DFT results

LDA predicts that UGeSe (I4/mmm) has a net magnetization of 0.6 μ_B/atom.